DFT results

We ran RPBE at r2SCAN's lattice on the Ga_Al-Hᵢ associate in 2H-AlN (charge state -1, Cs symmetry) and found that its mean distance from H to 3 Al neighbours (for the defect's H) is 1.761 Å.